Simulation summary

Pd5Tl3 [Cmcm]
functional: r2SCAN
magnetic moment: 0.0 μB/atom

Ni$_{2}$Pt [P2/m]
functional: r2SCAN
magnetic moment: 0.7 μB/atom

MnMoTeO6 [P21212]
functional: r2SCAN+U+rVV10
magnetic moment: 0.0 μB/atom

Pd$_{4}$Pb [R$\bar{3}$m]
functional: r2SCAN
magnetic moment: 0.0 μB/atom